Relaxed structures from a DFT study of Ni on In's site at the P core of the Lomer edge dislocation in InP (F-43m)

They can include metastable forms and reference structures, such as a clean host or a free molecule. Learned potentials proposed many of the starting structures, and made any amorphous part.

The defect in the dipole's cell (In279NiP280, charge +1, net moment 2 μB), relaxed in r2SCAN:
560
Lattice="20.6708 -20.9767 -2.0937 20.6722 20.9767 2.0832 0 0 16.707" pbc="T T T"
In 20.701 -18.759 -0.002
P 22.859 -17.255 -0.005
P 18.723 -17.21 -0.003
In 21.254 -12.774 -0.006
In 25.393 -12.8 -0.007
In 17.196 -12.657 -0.003
In 13.091 -12.502 -0.031
P 23.34 -11.262 -0.006
P 27.551 -11.344 -0.006
P 19.268 -11.206 -0.004
P 11.02 -11.095 -0.005
P 15.195 -11.139 -0.017
In 8.945 -6.931 0
In 13.098 -6.933 -0.002
In 17.186 -6.839 -0.002
In 21.201 -6.741 -0.005
In 25.361 -6.728 -0.006
In 29.585 -6.646 -0.005
In 33.805 -6.649 -0.006
P 11.022 -5.551 -0.002
P 6.941 -5.427 -0.001
P 15.104 -5.431 -0.003
P 19.119 -5.23 -0.004
P 23.235 -5.223 -0.006
P 27.419 -5.167 -0.008
P 35.976 -5.177 -0.005
P 31.696 -5.058 -0.005
In 9.539 -1.364 -0.003
In 12.511 -1.365 -0.003
In 1.571 -0.759 -0.001
In 5.728 -0.831 -0.002
In 16.323 -0.832 -0.005
In 20.482 -0.76 -0.009
In 24.704 -0.722 -0.017
In 34.425 -0.656 -0.011
In 38.703 -0.731 -0.011
In 29.027 -0.586 -0.022
In 29.923 2.728 1.977
P 27.827 4.07 2.042
P 20.228 -20.205 2.085
In 23.121 -15.779 2.084
In 18.999 -15.744 2.085
P 25.28 -14.31 2.081
P 21.106 -14.247 2.085
P 17.108 -14.088 2.086
In 19.289 -9.759 2.084
In 23.362 -9.757 2.082
In 27.548 -9.791 2.082
In 11.023 -9.7 2.088
In 15.204 -9.729 2.074
P 8.921 -8.332 2.088
P 13.123 -8.332 2.086
P 17.251 -8.271 2.079
P 25.449 -8.25 2.082
P 21.306 -8.221 2.083
P 29.621 -8.202 2.083
In 11.024 -4.194 2.112
In 7.047 -4.015 2.085
In 15.001 -4.017 2.083
In 18.9 -3.767 2.085
In 23.024 -3.732 2.079
In 36.129 -3.663 2.083
In 27.279 -3.64 2.071
In 31.696 -3.503 2.081
P 9.104 -2.604 2.142
P 12.944 -2.605 2.141
P 5.261 -2.264 2.087
P 16.787 -2.267 2.084
P 20.879 -2.218 2.081
P 25.053 -2.197 2.075
P 38.344 -2.204 2.079
P 29.384 -2.086 2.067
P 34.029 -2.118 2.082
In 8.525 2.023 2.099
In 13.524 2.022 2.098
In 4.215 2.193 2.094
In 17.834 2.191 2.091
In 22.019 2.216 2.087
In 37.279 2.247 2.083
In 26.117 2.255 2.078
In 33.457 2.754 2.073
P 11.024 3.228 2.091
P 6.47 3.612 2.084
P 15.578 3.609 2.081
P 19.86 3.718 2.084
P 23.994 3.765 2.082
P 35.568 4.063 2.08
P 31.679 4.466 2.071
In 8.944 8.02 2.088
In 13.104 8.018 2.086
In 17.328 8.172 2.082
In 21.467 8.198 2.079
In 25.524 8.313 2.07
In 29.583 8.536 2.093
P 11.025 9.612 2.087
P 15.17 9.629 2.085
P 19.38 9.709 2.082
P 23.45 9.766 2.075
P 27.482 9.882 2.082
In 17.362 14.24 2.086
In 21.516 14.237 2.084
In 25.525 14.151 2.083
P 19.483 15.754 2.085
P 23.593 15.757 2.083
P 30.571 1.391 4.136
In 27.704 5.49 4.145
In 20.699 -18.76 4.173
P 22.855 -17.254 4.172
P 18.723 -17.209 4.173
In 21.259 -12.771 4.173
In 25.395 -12.799 4.171
In 17.201 -12.658 4.176
In 13.121 -12.466 4.177
P 23.344 -11.258 4.172
P 27.551 -11.341 4.172
P 19.273 -11.205 4.174
P 11.019 -11.103 4.175
P 15.221 -11.114 4.176
In 8.941 -6.935 4.18
In 13.107 -6.937 4.179
In 17.178 -6.851 4.172
In 21.202 -6.74 4.17
In 25.363 -6.724 4.168
In 29.584 -6.644 4.171
In 33.805 -6.648 4.17
P 11.024 -5.571 4.201
P 6.939 -5.429 4.175
P 15.108 -5.431 4.173
P 19.114 -5.238 4.171
P 23.236 -5.22 4.168
P 27.422 -5.158 4.164
P 35.975 -5.175 4.172
P 31.696 -5.056 4.17
In 9.655 -1.195 4.213
In 12.392 -1.196 4.213
In 1.564 -0.76 4.179
In 5.718 -0.835 4.183
In 16.328 -0.839 4.18
In 20.481 -0.766 4.173
In 24.695 -0.732 4.168
In 38.699 -0.734 4.169
In 28.981 -0.642 4.17
In 34.415 -0.646 4.168
P 7.932 0.629 4.179
P 14.115 0.628 4.178
P 3.751 0.746 4.178
P 18.295 0.742 4.174
P 22.488 0.768 4.172
P 26.706 0.832 4.167
P 36.685 0.827 4.171
P 32.801 1.377 4.168
In 11.023 4.824 4.183
In 6.656 5.11 4.175
In 15.389 5.108 4.172
In 19.595 5.195 4.172
In 23.716 5.23 4.169
In 35.682 5.496 4.17
In 31.682 5.806 4.168
P 8.919 6.453 4.177
P 13.127 6.452 4.175
P 17.436 6.664 4.171
P 21.61 6.727 4.171
P 25.606 6.886 4.162
P 29.587 7.13 4.168
P 33.785 7.12 4.167
In 11.023 11.176 4.176
In 15.171 11.182 4.173
In 19.357 11.214 4.17
In 23.426 11.216 4.164
In 27.492 11.279 4.172
P 17.271 12.72 4.174
P 25.446 12.729 4.169
P 13.098 12.772 4.175
P 21.41 12.754 4.169
In 19.703 17.241 4.173
In 23.818 17.218 4.171
P 21.839 18.765 4.171
P 27.809 4.071 6.248
P 20.225 -20.205 6.261
In 23.117 -15.779 6.261
In 18.996 -15.745 6.262
P 25.275 -14.307 6.26
P 21.102 -14.247 6.261
P 17.104 -14.091 6.265
In 19.291 -9.756 6.262
In 23.365 -9.753 6.261
In 27.547 -9.789 6.26
In 11.024 -9.696 6.259
In 15.205 -9.73 6.279
P 8.918 -8.334 6.268
P 13.127 -8.334 6.268
P 17.252 -8.27 6.267
P 21.308 -8.219 6.26
P 25.452 -8.243 6.261
P 29.621 -8.199 6.261
In 11.023 -4.131 6.269
In 7.056 -4.01 6.264
In 14.988 -4.013 6.264
In 18.9 -3.771 6.26
In 23.021 -3.736 6.259
In 27.269 -3.654 6.26
In 36.123 -3.659 6.259
In 31.696 -3.507 6.261
P 9.074 -2.581 6.269
P 12.972 -2.582 6.269
P 5.252 -2.273 6.265
P 16.793 -2.277 6.263
P 20.88 -2.224 6.259
P 25.05 -2.203 6.258
P 38.34 -2.206 6.257
P 29.371 -2.107 6.262
P 34.022 -2.11 6.261
In 8.505 2.024 6.27
In 13.539 2.023 6.268
In 4.208 2.191 6.268
In 17.835 2.188 6.263
In 22.014 2.214 6.26
In 26.105 2.248 6.256
In 37.279 2.249 6.259
In 29.911 2.749 6.262
In 33.459 2.75 6.268
P 11.022 3.218 6.265
P 6.458 3.619 6.265
P 15.586 3.617 6.263
P 19.858 3.72 6.261
P 23.987 3.766 6.258
P 35.567 4.064 6.261
P 31.684 4.465 6.265
In 8.943 8.021 6.266
In 13.102 8.02 6.264
In 17.321 8.175 6.26
In 21.457 8.204 6.259
In 25.511 8.32 6.252
In 29.581 8.521 6.256
P 11.023 9.613 6.265
P 15.165 9.632 6.263
P 19.372 9.714 6.26
P 23.44 9.772 6.255
P 27.483 9.875 6.257
In 17.362 14.241 6.263
In 21.517 14.234 6.258
In 25.525 14.151 6.256
P 19.483 15.752 6.26
P 23.591 15.755 6.258
In 20.693 -18.759 8.349
P 22.851 -17.255 8.349
P 23.34 -11.26 8.349
P 27.549 -11.343 8.348
In 8.945 -6.918 8.348
In 13.097 -6.919 8.35
In 21.204 -6.74 8.35
In 29.585 -6.643 8.35
In 33.803 -6.646 8.349
P 6.932 -5.429 8.35
P 23.238 -5.22 8.35
P 35.972 -5.172 8.348
In 16.324 -0.839 8.35
In 20.48 -0.767 8.348
In 24.693 -0.732 8.349
In 38.696 -0.734 8.346
P 18.294 0.74 8.348
P 22.486 0.767 8.346
P 26.704 0.832 8.346
P 36.682 0.827 8.346
In 19.595 5.196 8.349
In 23.713 5.232 8.346
In 27.698 5.495 8.346
P 21.608 6.729 8.348
P 25.601 6.89 8.343
P 29.584 7.132 8.345
In 23.423 11.22 8.344
In 27.489 11.28 8.343
P 25.444 12.73 8.343
P 21.405 12.756 8.348
In 19.698 17.238 8.349
In 23.813 17.217 8.348
P 21.832 18.761 8.349
P 18.715 -17.211 8.35
In 21.252 -12.772 8.351
In 25.392 -12.8 8.35
In 17.197 -12.658 8.352
In 13.088 -12.504 8.386
P 19.267 -11.204 8.351
P 11.02 -11.093 8.351
P 15.194 -11.143 8.368
In 17.187 -6.838 8.351
In 25.366 -6.722 8.353
P 11.021 -5.543 8.35
P 15.112 -5.432 8.351
P 19.123 -5.232 8.351
P 27.424 -5.156 8.358
P 31.694 -5.053 8.353
In 9.653 -1.215 8.35
In 12.392 -1.216 8.351
In 1.562 -0.761 8.354
In 5.72 -0.836 8.352
In 28.979 -0.64 8.354
In 34.41 -0.644 8.354
P 7.936 0.623 8.352
P 14.11 0.622 8.35
P 3.749 0.743 8.353
P 30.567 1.395 8.392
P 32.797 1.38 8.368
In 11.022 4.818 8.352
In 6.651 5.115 8.353
In 15.392 5.113 8.351
In 35.676 5.493 8.353
In 31.68 5.808 8.36
P 8.918 6.451 8.353
P 13.125 6.45 8.352
P 17.438 6.667 8.35
P 33.783 7.121 8.354
In 11.022 11.177 8.354
In 15.17 11.183 8.353
In 19.355 11.214 8.351
P 17.269 12.721 8.352
P 13.096 12.774 8.354
P 20.219 -20.205 10.437
In 23.11 -15.78 10.438
In 18.981 -15.747 10.441
P 21.092 -14.251 10.439
P 25.273 -14.313 10.438
P 17.091 -14.088 10.442
In 19.291 -9.756 10.439
In 23.362 -9.756 10.437
In 27.548 -9.791 10.437
In 11.018 -9.688 10.436
In 15.212 -9.713 10.436
P 8.914 -8.327 10.432
P 13.125 -8.33 10.432
P 17.259 -8.261 10.44
P 25.45 -8.25 10.437
P 21.308 -8.22 10.438
P 29.621 -8.202 10.436
In 11.022 -4.13 10.431
In 7.056 -4.009 10.436
In 14.989 -4.011 10.437
In 18.905 -3.764 10.438
In 23.026 -3.733 10.438
In 36.122 -3.658 10.438
In 31.693 -3.497 10.441
P 9.074 -2.58 10.432
P 12.972 -2.581 10.433
P 5.251 -2.273 10.439
P 16.795 -2.274 10.438
P 20.886 -2.217 10.44
P 25.054 -2.197 10.442
P 38.338 -2.203 10.436
P 34.022 -2.111 10.443
In 8.504 2.024 10.435
In 13.54 2.023 10.432
In 4.205 2.191 10.44
In 17.837 2.189 10.434
In 22.017 2.216 10.431
In 37.27 2.247 10.435
In 26.109 2.258 10.431
P 11.023 3.218 10.439
P 6.456 3.619 10.441
P 15.588 3.617 10.438
P 19.861 3.72 10.437
P 23.989 3.768 10.434
P 27.814 4.077 10.446
P 35.554 4.058 10.443
In 8.942 8.02 10.44
In 13.104 8.018 10.44
In 17.326 8.172 10.442
In 21.465 8.199 10.44
In 25.513 8.321 10.431
In 29.582 8.54 10.419
P 11.023 9.611 10.441
P 15.168 9.63 10.441
P 19.377 9.71 10.441
P 23.442 9.774 10.436
P 27.478 9.88 10.431
In 17.358 14.243 10.44
In 21.513 14.237 10.436
In 25.523 14.15 10.433
P 19.479 15.754 10.438
P 23.587 15.754 10.436
In 27.282 -3.635 10.451
P 29.384 -2.075 10.463
In 29.91 2.74 10.545
In 33.439 2.751 10.476
P 31.671 4.472 10.46
In 20.666 -18.756 12.525
P 22.837 -17.258 12.525
P 18.675 -17.213 12.527
In 21.254 -12.774 12.526
In 25.392 -12.8 12.525
In 17.198 -12.655 12.528
In 13.112 -12.461 12.528
P 23.34 -11.262 12.525
P 27.551 -11.344 12.525
P 19.27 -11.204 12.527
P 11.019 -11.085 12.526
P 15.214 -11.115 12.528
In 8.938 -6.931 12.521
In 13.104 -6.932 12.521
In 17.184 -6.838 12.529
In 21.202 -6.74 12.526
In 25.362 -6.728 12.525
In 29.585 -6.645 12.525
In 33.804 -6.648 12.524
P 11.021 -5.567 12.5
P 6.937 -5.426 12.527
P 15.107 -5.429 12.527
P 19.119 -5.231 12.527
P 23.236 -5.223 12.525
P 27.42 -5.167 12.527
P 35.975 -5.177 12.523
P 31.695 -5.057 12.525
In 9.656 -1.193 12.489
In 12.391 -1.194 12.49
In 1.558 -0.758 12.53
In 5.715 -0.835 12.522
In 16.332 -0.836 12.521
In 20.487 -0.759 12.528
In 24.697 -0.725 12.531
In 38.688 -0.731 12.525
In 34.399 -0.646 12.539
P 7.93 0.629 12.525
P 14.119 0.627 12.522
P 3.747 0.746 12.529
P 18.301 0.743 12.522
P 22.499 0.77 12.519
P 26.711 0.826 12.509
P 36.668 0.825 12.523
In 11.025 4.823 12.521
In 6.652 5.109 12.531
In 15.398 5.105 12.531
In 19.612 5.189 12.531
In 23.74 5.224 12.531
In 27.706 5.509 12.539
In 35.667 5.496 12.526
P 13.132 6.449 12.528
P 8.918 6.451 12.529
P 17.449 6.658 12.531
P 21.628 6.72 12.529
P 25.609 6.897 12.528
P 29.574 7.168 12.514
In 11.023 11.176 12.529
In 15.17 11.182 12.528
In 19.356 11.216 12.527
In 23.422 11.225 12.522
In 27.489 11.283 12.517
P 17.269 12.721 12.527
P 25.444 12.733 12.523
P 13.097 12.773 12.53
P 21.404 12.759 12.525
In 19.697 17.241 12.527
In 23.812 17.218 12.524
P 21.831 18.762 12.526
In 29.015 -0.57 12.552
P 32.745 1.349 12.55
In 31.599 5.747 12.599
P 33.72 7.065 12.566
P 30.531 1.522 12.763
P 20.233 -20.205 14.616
In 23.113 -15.781 14.612
In 18.984 -15.747 14.613
P 21.095 -14.252 14.613
P 25.275 -14.312 14.612
P 17.094 -14.088 14.615
In 19.291 -9.757 14.616
In 23.362 -9.757 14.613
In 27.548 -9.791 14.613
In 11.019 -9.691 14.616
In 15.209 -9.713 14.618
P 8.918 -8.324 14.615
P 13.122 -8.327 14.614
P 17.258 -8.262 14.617
P 25.45 -8.251 14.613
P 21.307 -8.22 14.614
P 29.622 -8.202 14.613
In 11.022 -4.194 14.591
In 7.047 -4.015 14.619
In 15 -4.018 14.618
In 18.899 -3.766 14.614
In 23.021 -3.736 14.613
In 36.127 -3.667 14.612
In 27.278 -3.647 14.613
In 31.682 -3.505 14.614
P 9.103 -2.603 14.561
P 12.944 -2.606 14.56
P 5.261 -2.264 14.618
P 16.787 -2.268 14.615
P 20.879 -2.219 14.614
P 25.051 -2.205 14.612
P 38.342 -2.207 14.611
P 29.372 -2.101 14.613
P 34.023 -2.129 14.616
In 8.522 2.023 14.605
In 13.542 2.022 14.603
In 4.201 2.195 14.613
In 17.88 2.193 14.61
In 22.128 2.221 14.612
In 26.34 2.276 14.604
In 37.208 2.263 14.611
In 33.357 2.739 14.623
P 11.03 3.226 14.612
P 6.463 3.61 14.622
P 15.607 3.606 14.619
P 19.93 3.711 14.614
P 24.149 3.763 14.613
P 28.199 4.053 14.569
P 35.469 4.074 14.611
P 31.353 4.265 14.63
In 8.944 8.02 14.617
In 13.104 8.018 14.616
In 17.326 8.172 14.616
In 21.464 8.2 14.614
In 25.508 8.335 14.61
In 29.579 8.545 14.61
P 11.024 9.611 14.617
P 15.169 9.629 14.616
P 19.377 9.711 14.615
P 23.437 9.781 14.612
P 27.477 9.891 14.611
In 17.361 14.241 14.616
In 21.516 14.237 14.614
In 25.525 14.151 14.613
P 19.482 15.754 14.615
P 23.591 15.756 14.613
Ni 29.889 2.655 14.664
P 30.588 1.476 16.489
In 27.731 5.485 16.64
In 31.614 5.755 16.649
P 7.995 0.615 16.706
P 14.057 0.612 16.705
P 18.29 0.748 16.705
P 3.764 0.751 16.708
P 22.496 0.769 16.706
P 26.724 0.827 16.705
P 36.685 0.824 16.702
P 32.794 1.345 16.707
In 11.026 4.823 16.704
In 6.655 5.113 16.705
In 15.399 5.109 16.701
In 19.615 5.189 16.697
In 23.746 5.224 16.694
In 35.671 5.494 16.698
P 13.132 6.449 16.704
P 8.921 6.452 16.705
P 17.452 6.659 16.701
P 21.632 6.718 16.697
P 25.63 6.882 16.682
P 33.732 7.071 16.662
P 29.579 7.164 16.703
In 11.024 11.176 16.706
In 15.171 11.182 16.704
In 19.357 11.215 16.703
In 23.423 11.224 16.702
In 27.492 11.284 16.702
P 17.27 12.72 16.704
P 25.445 12.732 16.702
P 13.098 12.772 16.706
P 21.406 12.759 16.702
In 19.702 17.24 16.703
In 23.818 17.218 16.701
P 21.838 18.763 16.702
